{"compound": "m-HfO2(010) with TiN(001) top and bottom electrodes and 7.5 additional O atoms per nm²", "system": "Ti atom (bonded to 4 O at 1.75 to 2.37 Å and 3 N at 2.13 to 2.39 Å; bonded to the added N; 0.9 Å outside the electrode's outer plane) at interstitial N (in the electrode's outer plane) in a stack", "method": "PBEsol ΔSCF on r2SCAN geometries", "remark": "atoms' shifts narrowly missed their lab check; one small model of the interface; includes a wider rearrangement of the stack", "core-level Ti 2p3/2 binding energy (from the Fermi level, calibrated to one measured line) [eV]": 456.79, "core-level Ti 2p binding-energy shift (relative to the mean line inside the electrode without the defect) [eV]": 1.21, "initial-state part of the Ti 2p shift (relative to the mean line inside the electrode without the defect) [eV]": 0.70, "final-state (screening) part of the Ti 2p shift (relative to the mean line inside the electrode without the defect) [eV]": 0.51}
{"compound": "hydroxylated anatase TiO2(001) slab with 4.7 terminally bound OH per nm² of surface", "system": "surface Ti atom (bonded to 4 O, and to O of the adsorbate; 1.5 Å below the adsorbate-free surface's top heavy atom) beside the adsorbed product of the step OH* + AcOH → OAc* + H2O, surface coverage 0.78 nm⁻²", "method": "HSE06 ΔSCF on r2SCAN+rVV10 geometries", "remark": "the real surface's full reconstruction is left out; its calibration, in a metal, may not carry over; the product may have lower forms; less sure for a transition metal in a compound", "core-level Ti 2p3/2 binding energy (from the vacuum level of the adsorbate-free surface, calibrated to one measured line) [eV]": 463.61}
{"compound": "Mo(110) (clean surface)", "system": "Ti atom (bonded to 4 I, and to 4 Mo of the surface) of intact adsorbed TiI4, surface coverage 0.89 nm⁻²", "method": "r2SCAN ΔSCF on r2SCAN+rVV10 geometries", "remark": "its lab check passed, but had no case like this; partly dissociated, with a bond stretched by over 18%; its calibration, in a metal, may not carry over; at best metastable, as a reacted form is lower; less sure for a transition metal in a compound", "core-level Ti 2p3/2 binding energy (from the Fermi level, calibrated to one measured line) [eV]": 453.84}
{"compound": "bare TiSi2 (001) substrate (C54 phase)", "system": "surface Ti atom (bonded to 8 Si, and to Cl of the adsorbate; 0.1 Å above the adsorbate-free surface's top heavy atom; one of 2 alike) beside reacted MoCl5 (split into Cl3Mo (on Si and Ti) and 2 × Cl (on Ti)), surface coverage 0.64 nm⁻²", "method": "r2SCAN ΔSCF on r2SCAN+rVV10 geometries", "remark": "its lab check passed, but had no case like this; the thin slab distorts; the surface is metastable, as it has a lower form; may be in another magnetic state; its calibration, in a metal, may not carry over; other products may be lower", "core-level Ti 2p3/2 binding energy (from the Fermi level, calibrated to one measured line) [eV]": 454.07}